First-principles data

Zn4TeSeO2 [P-42m]
functional: DFT (PBE)
bulk modulus B_0: 74 GPa

EuIn2Bi2(10-10) surface [P-3m1], 9.2 Å film
functional: DFT (PBEsol)
net spin moment: 1.4 Bohr magnetons per atom